Ga3N2O2F11 (space group C2/c, monoclinic), element: N
functional: the Bethe-Salpeter equation for an X-ray absorption spectrum (on r2SCAN's bands)
cross-section at the first peak of the N K edge by the Bethe-Salpeter equation: 17.54 Mb

luzonite-type InGa3N4
functional: the Bethe-Salpeter equation for an X-ray absorption spectrum (on r2SCAN's bands)
cross-section at the first peak of the N K edge by the Bethe-Salpeter equation: 2.51 Mb

(NO)(CO2)(BF4) (space group P21/m, monoclinic)
functional: the Bethe-Salpeter equation for an X-ray absorption spectrum (on r2SCAN's bands)
cross-section at the first peak of the N K edge by the Bethe-Salpeter equation: 15.44 Mb

(NO2)(SO3F) (space group R3m, rhombohedral)
functional: the Bethe-Salpeter equation for an X-ray absorption spectrum (on r2SCAN's bands)
cross-section at the first peak of the N K edge by the Bethe-Salpeter equation: 15.56 Mb